Compound	Space group	Method	Computed band gap [eV]
BaAg2SiTe4	I222, #23	hybrid DFT (HSE06)	0.18